DFT results

We ran r²SCAN on vacancy-assisted Bi migration in trinickel silicide (space group Pm-3m, no. 221) (from substitutional Bi on the Ni sublattice plus an Ni vacancy, the most stable pair having Bi on an Si site) (remark: this method missed its lab check; an upper bound) and found that its activation energy of diffusion at a fixed vacancy concentration is 0.58 eV.

We ran transition-state theory on RPBE with r²SCAN+rVV10's prefactor on a Zn monomer on Ta(100) (remark: the same calculation in r2SCAN+rVV10 missed its lab check on barriers) and found that its adatom hop rate per path along the easy diffusion direction at 25 °C is 280000 s⁻¹, its adatom hop rate per path along the easy diffusion direction at 100 °C is 8.1e+06 s⁻¹, its adatom hop rate per path along the easy diffusion direction at 250 °C is 3.8e+08 s⁻¹ and its adatom hop rate per path along the easy diffusion direction at 400 °C is 3.2e+09 s⁻¹.

When an extra Sc atom in organosilicate low-k glass (SiCOH) with one methyl group bonded to each Si (E_F at midgap) is calculated with HSE06 on r²SCAN geometries (remark: not checked against measurements; the glass is a bond-switching model; a higher charge may be more stable), the ground-state charge state is 1 e.

We ran PBEsol (partly with r²SCAN force constants) + T-matrix and Boltzmann transport on Pt on Zn's site in wurtzite ZnO (space group P63mc) (neutral, 2 unpaired electrons, Pt relaxed off the site, 1e20 defects/cm³) (remark: the same calculation in r2SCAN missed its lab check; leaves out scattering by the defect's spin or reorientation; sensitive to a small gap between the defect's levels) and found that its mean phonon scattering rate at 1.5 THz due solely to defect-induced IFC changes is 84 ns⁻¹, its mean phonon scattering rate at 2 THz due solely to defect-induced IFC changes is 33 ns⁻¹, its mean phonon scattering rate at 3 THz due solely to defect-induced IFC changes is 45 ns⁻¹ and its mean phonon scattering rate at 4 THz due solely to defect-induced IFC changes is 54 ns⁻¹.

When the transition state of the gas-phase addition Mo((CH3)3CN)2(N(CH3)2)2 + SiH4 → MoH(SiH3NC(CH3)3)((CH3)3CN)(N(CH3)2)2 (singlet path) is calculated with ωB97X-D3(BJ), the length of the breaking Si–H bond is 1.60 angstrom, the MBO(Si–H) for the breaking bond is 0.59, the r_Mo–H (forming bond) is 1.98 angstrom, the Mayer bond order of the incipient Mo···H bond is 0.28, the r_Si–N (forming bond) is 1.93 angstrom and the Mayer bond order of the incipient Si···N bond is 0.63.

We ran r²SCAN on an O atom (bonded to 1 In, 2 Ga and 1 Zn; 3.70 Å from the defect) at an O vacancy holding one H (charge +1; as H on metal; the missing O was bonded to 2 Ga and 1 Zn; nearest metals Ga at 1.6 Å, Zn at 2.6 Å, Ga at 2.7 Å, Ga at 2.9 Å and Ga at 3.1 Å) in In-Ga-Zn oxide (amorphous, 1:2:1 metal atomic ratio) (remark: not checked against measurements; a learned potential made the glass; without the cell's charged background, about 0.2 eV higher per unit of positive charge; with the core hole its sign may differ) and found that its O 1s XPS binding energy shift (initial-state approximation) referenced to the mean of all O sites in the defect-free film is 0.28 eV and its initial-state ΔBE(O 1s) vs. the same atom without the defect is 0.06 eV.

We ran r²SCAN on migration of the Cl_O–V_O pair in cubic yttrium oxide (path: the lowest for long-range travel, charge +1) (remark: a change of spin could lower the barrier; not checked against measurements) and found that its migration energy ΔE_m is 2.09 eV.

We ran HSE on an Al atom occupying an In lattice site paired with a Zn atom occupying an In lattice site in c-indium oxide (charge 0, spin 1/2, on the In site with 6 O at a mean 2.18 Å and the In site with 6 O at a mean 2.19 Å, about C1 symmetry, nucleus: O with 1 Al at 1.91 Å and 2 In at 2.21 to 2.23 Å, 2.61 Å from the atom with the most spin) (remark: a lower, rearranged state exists) and found that its l = 1 component of the spin population in the atom's PAW sphere is 0.096 electrons.